Calculated properties

According to HSE06, C on Si's site near the interface of nitrided SiO2 on the polar faces of 4H-SiC (0.9 Å into the amorphous SiO2 from interface 2, the C face, (000-1), of 4H-SiC against nitrided SiO2, at a site bonded to 1 C + 3 O) (remark: one site in one model; includes a wider rearrangement of the stack; its depth differs with its charge; this method missed its lab check) has a Hubbard U of the defect level, U_eff, with q = 0 as the middle charge state of 5.02 eV and a Hubbard U of the defect level, U_eff, with q = -1 as the middle charge state of -2.01 eV.

According to TASK, a Ga vacancy near the interface of SiO2 on the polar faces of GaN (6.0 Å into the GaN from interface 1, the Ga face, (0001), of GaN against SiO2, at a site bonded to 4 N) (remark: one site in one model; the defect moves or rebonds away from this site; the same calculation in HSE06 missed its lab check) has a Hubbard U of the defect level, U_eff, with q = +1 as the middle charge state of -1.22 eV and a Hubbard U of the defect level, U_eff, with q = 0 as the middle charge state of 1.56 eV.